{"compound": "monoclinic HfO2", "space_group": "No. 14", "system": "F_{i}–S_{O} center, charge 0, spin 1/2, on the O site with 3 Hf at a mean 2.08 Å, about C1 symmetry, nucleus: Hf with 6 O at 2.12 to 2.31 Å, 1 F at 2.24 Å and 1 S at 2.45 Å, 2.45 Å from the atom with the most spin", "method": "hybrid DFT (HSE06)", "remark": "this charge is never the stable one; the isotropic part lacks core polarization", "¹⁷⁷Hf principal hyperfine coupling constant (smallest in magnitude) [MHz]": 13.6, "¹⁷⁷Hf HFC principal value A_ii (second largest in magnitude) [MHz]": 14.4, "¹⁷⁷Hf HFC principal value A_ii (greatest in magnitude) [MHz]": 21.0}